Calculated properties

Crystal	Space group	System	Functional	Remark	Result
reaction Rh(Me-amd)(CO)2* → Rh(CO)2* + Me-amd* on Rh(111) precovered with 7.6 CO per nm²	-	1.57 nm² cell, Me-amd: N,N'-dimethylacetamidinate	r²SCAN+rVV10//rev-vdW-DF2	the same calculation in rev-vdW-DF2 missed its lab check on clean surfaces' barriers; any barrier to entering the layer is left out; the slab's lower magnetic state isn't used	transition-state level on the energy profile, with the gas-phase reactant as zero -2.90 eV
reactant-side complex (gas-phase insertion, Ti(CH3)Cl3 + SiCl2 → Ti(SiCl3)(CH3)Cl2)	-	multiplicity = 1	PW6B95-D3(BJ)//ωB97X-D3(BJ)	not checked against measurements	298 K enthalpy referenced to the isolated reactants -41.1 kJ/mol
initial complex formed between SiF4 and (CH3)2NNH2 in the gas phase before protolytic cleavage to SiF3NHN(CH3)2 and HF	-	multiplicity = 1	ωB97X-D3(BJ)	-	ΔS with respect to the free reactants at 298 K and 1 bar -175.5 J/(mol K); Hirshfeld partial charge summed over the first reactant's atoms -0.30 e
Sn-alloyed polar Pca2₁ Hf0.5Zr0.5O2 with Sn on 6.25% of cation sites	-	ε_biax = +2%, (111) film, one Hf15Zr15Sn2O64 SQS, monodomain, axes: 1 long, 3 along P (P = 0 in fluorite)	LDA	not checked against measurements	elastic stiffness C44 85 GPa; elastic stiffness C55 71 GPa; elastic stiffness C66 117 GPa
amorphous InGaZnO4 with 6.9 OH per nm²	-	F atom (in F4W; bonded to W; accepting an H bond from O; one of 3 alike) of the adsorbed product of the step O-H* + O-WF5* → (O)2WF4* + HF (earlier: WF6 binds at O-H and loses F as HF), coverage 0.86 per nm²	r²SCAN ΔSCF on r²SCAN+rVV10 geometries	not checked against measurements; one small patch, and a learned potential made the glass; the surface is metastable, as it has a lower form; the product may have lower forms	F 1s binding energy shift relative to F bonded to W in gas-phase WF6 -3.46 eV; initial-state contribution to the F 1s core-level shift relative to F bonded to W in gas-phase WF6 -2.31 eV; final-state contribution to the F 1s core-level shift relative to F bonded to W in gas-phase WF6 -1.15 eV
Pt	Fm-3m	free-standing 1.13 nm thick (111) film, 5 atomic layers, with 7.5 N atoms/nm² adsorbed in an ordered layer on the top face, 300 K, current along [10-1]	PBEsol	not checked against measurements; the adsorbed layer is unstable against desorbing as molecules	ballistic Landauer conductance per unit width at μ − E_F = -0.2 eV 19.4 G₀/nm; ballistic Landauer conductance per unit width at μ − E_F = -0.1 eV 20.2 G₀/nm; ballistic Landauer conductance per unit width at μ − E_F = +0.1 eV 16.0 G₀/nm; ballistic Landauer conductance per unit width at μ − E_F = +0.2 eV 13.5 G₀/nm
crystalline silicon (Fd-3m) doped to 1.5×10²¹ cm⁻³ with substitutional zinc (3.12 atomic percent)	-	regularly spaced neutral dopants, constrained to the pristine r2SCAN cell, no SO coupling	LAK on r²SCAN geometries	not checked against measurements	number of mobile holes per impurity atom 2
otherwise clean GaAs(110) surface	-	reaction SiH3* → SiH2* + H* (decomposition of an adsorbed fragment; the group's H moves to a surface Ga atom that is two bonds from its site, and its Si atom bonds to a surface As atom that is three or more bonds from its site) at two bonded surface atoms (Ga-SiH3 and As-H), slab model with a 1.35 nm² lateral cell	ωB97M-V//r²SCAN+rVV10	r2SCAN+rVV10 missed its lab check on barriers	forward reaction barrier, E_a,fwd 1.33 eV; reverse barrier 1.05 eV
reaction Ti(CH3)* → Ti* + CH3* on Si/Ti-terminated C54-TiSi2(131) (axes a < b < c)	-	-	optB88-vdW//rev-vdW-DF2	the same calculation in rev-vdW-DF2 missed its lab check	barrier height from the adsorbed reactant to the transition state 0.85 eV
2H-WS2	P63/mmc	C on S's site next to a vacancy of S, 2H polytype, at the measured lattice, charge 0, C3v symmetry, local vibrational mode: the highest of 2, 2-fold degenerate	HSE06	-	harmonic frequency ω 794 cm^-1
cubic ZnS (F-43m) with I on 3.12% of the S sites (8.0×10²⁰ cm⁻³)	-	periodic array of neutral dopants, at the undoped r2SCAN lattice, no spin-orbit coupling	r²SCAN	not checked against measurements; the sampled k-points may miss some valleys	E_F − E_C (undoped host with the same number of electrons in jellium) 1.013 eV
Zn7MgSe8	F-43m	Pt_Zn, chemically ordered alloy, 4b site, 4 Se neighbors, mean bond length 2.47 Å	r²SCAN with HSE06 band edges	-	highest thermodynamically stable charge state 1 e
the reaction SiF2I2* → SiFI2* + F* on Si-terminated Mo5Si3(110)	-	-	rev-vdW-DF2	this method missed its lab check; the path may rise further; only an estimate, as no saddle converged	barrier height from the adsorbed reactant to the transition state 0.09 eV; transition-state level on the energy profile, with the gas-phase reactant as zero -0.49 eV
HfZrO4	Pc	C on O's site next to Ta on Hf's site, polar orthorhombic phase, Hf and Zr in alternate (001) planes, charge 0, spin 1/2, on the O site with 2 Hf and 1 Zr at a mean 2.11 Å, about C1 symmetry, nucleus: O with 2 Zr at 2.03 to 2.15 Å and 1 Hf at 2.12 Å, 2.91 Å from the atom with the most spin	HSE06	this charge is never the stable one	¹⁷O principal hyperfine coupling constant (smallest in magnitude) -6.04 MHz; principal component of A(¹⁷O) with the second-largest magnitude -6.05 MHz; ¹⁷O A-tensor eigenvalue of largest magnitude -15.6 MHz; core-polarization contribution to the ¹⁷O isotropic hyperfine coupling constant 2.42 MHz
rhodium silicide	Pnma	Fe_i migration, lattice parameters b < a < c	r²SCAN	-	QTAIM charge of Fe in the ground-state configuration -0.45 e; magnetic moment of the iron atom in the minimum-energy configuration 2.00 μ_B; relaxation volume in the lowest-energy state 14.5 Å3; d_min(Fe-Si) in the lowest-energy configuration 2.14 Å; d_min(Fe-Rh) in the lowest-energy configuration 2.45 Å
zinc oxide	-	Cu_Zn-v_O, spin-polarized, total moment 1 μB at charge state 0 and 0 μB at charge state -1	DD-r²SCAN	one charge is never the lowest (negative U); the carrier changes its orbital on the way; such barriers missed their lab check, and real ones can be far lower	electron capture barrier E_b (classical, CCD, initial charge state q = 0) 0.01 eV; E_b (Marcus), electron capture, q = 0 0.01 eV; Marcus hole-capture barrier, q = -1 0.40 eV
silicon	Fd-3m	Ag substituting for Si at the 30° Shockley partial, Burgers vector 1/6⟨112⟩, line along ⟨110⟩, glide plane (111), core structure: glide set, with its core atoms paired along the line, one defect per 15.4 Å of line	r²SCAN	-	Ag nearest-neighbour distance at the dislocation core (q = -1) 2.42 Å; q_Löwdin(Ag) at the dislocation core, defect charge q = -1 0.73 e; lowest-energy site to core center distance (q = -1) 2.0 Å; Voronoi excess volume, before segregation, of its most favourable core site at charge -1 8.2 %
monoclinic gallium oxide	-	S_O, O site with 3 Ga ligands, mean bond length 1.91 Å, net spin moment 0 μB when the charge is +2 and 1 μB when it is +1	DD-r²SCAN	a lower electronic state was found; one charge is never the lowest (negative U); one vibration describes it poorly; from an extrapolated curve; such values missed their lab check	mean number of phonons emitted (Huang–Rhys factor) on relaxing in charge state +1 from the charge +2 geometry 74
B1-phase GaN with Be occupying 12.5% and Si occupying 12.5% of cation sites	-	σ = 0, single SQS configuration, Ga36Be6Si6N48	r²SCAN+rVV10	this method missed its lab check	relative energy with respect to the wurtzite phase 879.4 meV per formula unit
layered hexagonal (held flat) AlN with Ca on 12.5% of the cation sites and Sn on 12.5% of the cation sites	-	stress-free, one quasi-random Al36Ca6Sn6N48 cell	r²SCAN+rVV10	-	cell volume divided by the number of cation sites 22.10 Å3; c/a 1.278
gallium phosphide	-	Te_P-H_i, charge +1, spin 1/2, about Cs symmetry, nucleus: P with 4 Ga at 2.36 Å, 2.36 Å from the atom with the most spin	DD-PBE0 on HSE06 geometries	this charge is never the stable one; the isotropic part lacks core polarization	A_iso(³¹P) 65.9 MHz; axial hyperfine parameter b of phosphorus-31 (with A∥ = a + 2b) 11.8 MHz
gas-phase DEA reaction InCl2(NC4H8) + e⁻ → InCl(NC4H8)⁻ + Cl	-	ligand: pyrrolidino	CCSD(T)//ωB97X-D3(BJ)	not checked against measurements	0 K thermochemical threshold energy 1.11 eV
single Mo adatom on Al(111) with 0.25 ML Mg substituted into the top layer	-	-	transition-state theory on r²SCAN+rVV10	not checked against measurements; the adatom is metastable, as it's lower once it enters or rearranges the surface; functionals disagree on its spin; the added element's arrangement is assumed	hopping rate per path in the easiest direction at 25 °C 140 s⁻¹; hopping rate per path in the easiest direction at 100 °C 17000 s⁻¹; hopping rate per path in the easiest direction at 250 °C 3.9e+06 s⁻¹; hopping rate per path in the easiest direction at 400 °C 8e+07 s⁻¹
Ge4SeS3	P-1	Ba on Ge's site, an ordered alloy, on the 2i site with 3 S neighbours at a mean 2.44 Å	r²SCAN+rVV10	-	r_min(Ba–S), charge state q = 0 3.01 Å; displacement of Ba from the lattice site in charge state 0 0.50 Å
titanium nitride	Fm-3m	open ledge along [11-2] on the (111) surface terminated by the Ti layer, monolayer-high unreconstructed step from the (153) vicinal surface, terrace width 4.5 Å, most stable edge termination in PBEsol for μ midway between the elemental limits, lowest-coordinated edge atom Ti (CN 3), N excess of 1 per step period over bulk plus terraces, for Ti with CN 3 (cutoff 2.53 Å)	PBEsol	-	displacement Δz from the ideal bulk site along the outward normal of the vicinal surface -0.18 Å; average bond length change relative to bulk -7.8 %; mean energy of the filled d states (E_F set to zero) -3.10 eV
short-circuited Pt(111)/Hf0.5Zr0.5O2(111)/Pt(111) capacitor with the film in the ferroelectric Pca2_1 phase	-	6 cation planes thick, ordered alloy, fcc Pt strained to fit the film, abrupt single-domain model, polarization counted from cubic fluorite, polarized from bottom to top, with one O vacancy just above cation plane 4 from the bottom (by its place in the cubic fluorite), on a site that is fourfold in the bulk, one per 45 Å², neutral cell	r²SCAN+rVV10	not checked against measurements; an electrode reconstructed	post-relaxation distance from the vacant lattice site to the closest Zr 2.37 Å; post-relaxation distance from the vacant lattice site to the closest O 2.28 Å; post-relaxation distance from the vacant lattice site to the closest Hf 2.30 Å
low-cristobalite SiO2(101) (single-silanol coverage: 4.9 nm⁻²)	-	band of the antisymmetric deformation of CH3 bonded to N (4 modes per cell) at the reacting site before the step O-Hf(C5H5)(NMe2)(OH)* + H2O → O-Hf(C5H5)(OH)2* + HNMe2 (earlier: HfCp(NMe2)3 binds at O-H and loses NMe2 as HNMe2, then H2O replaces the grafted group's NMe2 with OH, releasing HNMe2), computational cell 1.6 nm² in area	PBEsol	such values missed their lab check in r2SCAN+rVV10	intensity-weighted centroid of the harmonic frequencies 1418 cm^-1
clean β-Si3N4(0001) slab	-	surface N atom (bonded to 2 Si, and to As of the adsorbate; 0.3 Å below the adsorbate-free surface's top heavy atom) beside reacted AsH3 (split into AsH (on N and Si), H (on Si) and H (on N)), adsorbate coverage of 0.67 per nm²	r²SCAN on r²SCAN+rVV10 geometries	the surface is metastable, as it has a lower form; other products may be lower	net Bader charge of the nitrogen atom in the ground state -2.01 e; final-state Bader charge of N, including the core-hole charge -1.57 e
amorphous GeSe	-	reaction Ge-Se + NH3 → Ge-NH2 + H-Se of one molecule with one Ge-Se bond, at one 2.51 Å bond picked for a low product, with the attacked Ge bonded to 3 Se, and the leaving Se to 2 Ge at an angle of 101° to the bond, with the molecule beside it, before it reacts	r²SCAN+rVV10	a learned potential made the glass	q_Bader(attacked Ge) 0.87 e; Bader charge on the leaving Se atom -0.68 e; Bader charge on the N atom of the molecule -1.27 e; Bader effective charge of the H atom that undergoes transfer 0.44 e
gas-phase oxidative addition TaHCp2 + NH3 → TaH2(NH2)Cp2	-	-	ωB97X-D3(BJ)	-	ΔS_r(T = 298 K, P = 1 bar) -169.1 J/(mol K); change in zero-point energy on reaction 9.8 kJ/mol
initially bare α-Al2O3(1-102), after replacing 0.8 O per nm² by S	-	periodic surface cell, 1.22 nm² in area	r²SCAN+rVV10	-	mean Bader charge before modification of surface Al bonded to 1 S of the added atoms 2.58 e; Q_Bader (mean, after modification) of surface Al bonded to 1 added S 2.53 e; initial mean bond distance to back-bonded O neighbors, intact bonds, for surface Al that takes up 1 added S 1.887 Å; mean Al–O back-bond length after modification, intact back bonds of surface Al bonded to 1 added S 1.894 Å
glassy Y2O3	-	one He atom, at one cell's bottleneck, in a ring of 3 Y and 3 O atoms, centred 1.77 Å from the nearest atom of the undisturbed glass, closest contact He to O 2.06 Å, at the transition state	r²SCAN+rVV10	a learned potential made the glass; bonds of the glass change; counted from a lower form of the glass	highest harmonic vibrational wavenumber of the guest in the rigid glass 730 cm^-1; 2nd highest harmonic frequency of the guest (host atoms fixed) 660 cm^-1